DFT results

orthorhombic ordered Ge$_{0.4}$Si$_{0.6}$ in Imma, #74 by PET-OMAD-S (machine-learned potential) → elastic Debye temperature 427.4 K
Rh2ZnAl in P4/mmm by DFT (PBEsol) → elastic Debye temperature 467.1 K
tetragonal Rb$_{2}$CaMgBi$_{2}$ in P-4m2, #115 by SOGGA → elastic Debye temperature 145.4 K
tetragonal YAgCu in I4mm, #107 by DFT (PBEsol) → elastic Debye temperature 255.2 K
monoclinic Ta$_{5}$Rh in C2/m, #12 by DFT (PBEsol) → elastic Debye temperature 299.7 K
orthorhombic Cr$_{5}$Cu in Cmmm, #65 by DFT (PBEsol) → elastic Debye temperature 491.8 K
orthorhombic ordered Zr$_{0.5}$Ti$_{1.5}$N in Imma, #74 by DFT (PBEsol) → elastic Debye temperature 636.2 K
monoclinic Ag$_{2}$HgSiS$_{2}$Se$_{2}$ in C2, #5 by DFT (PBEsol) → elastic Debye temperature 189.4 K
Ag2Cu2TiS4 in I-42m by DFT (PBEsol) → elastic Debye temperature 289.3 K
MgZnSn2As4 in Pc by DFT (PBEsol) → elastic Debye temperature 252.8 K
trigonal AlSiO$_{3}$ in P-31m, #162 by DFT (PBEsol) → elastic Debye temperature 734.9 K
monoclinic LaThN$_{2}$I in P2$_{1}$/m, #11 by DFT (PBEsol) → elastic Debye temperature 181.9 K
tetragonal CdSb$_{2}$ in P4$_{3}$2$_{1}$2, #96 by DFT (PBEsol) → elastic Debye temperature 170.8 K
InGaB2Sb4 in Amm2 by PET-MAD-S 1.6 (machine-learned potential) → elastic Debye temperature 286.9 K
tetragonal Ti$_{2}$NbSb in P4/mmm, #123 by DFT (PBEsol) → elastic Debye temperature 402.2 K
KLu2FeO6 in R-3 by DFT (PBEsol) → elastic Debye temperature 365.2 K
rhombohedral KGeP in R3m, #160 by DFT (LDA) → elastic Debye temperature 339.8 K
trigonal HgCd$_{2}$Zn$_{3}$Te$_{6}$ in P3m1, #156 by HISS+SOC → elastic Debye temperature 192.1 K
orthorhombic SrZn$_{2}$AlSi in Imm2, #44 by HSEsol → elastic Debye temperature 415.3 K
RbTlTe in R3m by DFT (PBEsol) → elastic Debye temperature 96.29 K
monoclinic Cs$_{2}$TlInCl$_{4}$ in P2/m, #10 by DFT (LDA) → elastic Debye temperature 140.0 K
orthorhombic Sc$_{2}$GaP in Cmcm, #63 by hybrid DFT (HSE06) → elastic Debye temperature 452.6 K
rhombohedral La$_{2}$PbSnO$_{6}$ in R-3, #148 by DFT (r2SCAN) → elastic Debye temperature 319.8 K
tetragonal Hf$_{2}$NiAu in P4mm, #99 by DFT (PBEsol) → elastic Debye temperature 266.5 K
tetragonal CuAgB$_{2}$S$_{4}$ in I-4, #82 by PET-MAD-S 1.6+D3(BJ) (machine-learned potential) → elastic Debye temperature 430.1 K
cubic ordered Ca$_{3}$Si$_{0.5}$Ge$_{0.5}$O in Fm-3m, #225 by SevenNet-l3i5 (machine-learned potential) → elastic Debye temperature 430.5 K
tetragonal NbCo$_{2}$Cu in P4/mmm, #123 by DFT (PBEsol) → elastic Debye temperature 496.2 K
monoclinic BaTa$_{2}$O$_{6}$ in C2/m, #12 by DFT (PBEsol) → elastic Debye temperature 333.4 K
cubic KRbNaInF$_{6}$ in F-43m, #216 by PBEsol+D3 → elastic Debye temperature 335.9 K
Rb2Zn2PAs in P-6m2 by DFT (PBEsol) → elastic Debye temperature 270.3 K
tetragonal ordered Al$_{2}$Sn$_{0.5}$Si$_{0.5}$S in I-4, #82 by DFT (LDA) → elastic Debye temperature 388.2 K
GaAlBSb3 in Imm2 by PET-MAD-S 1.6 (machine-learned potential) → elastic Debye temperature 306.3 K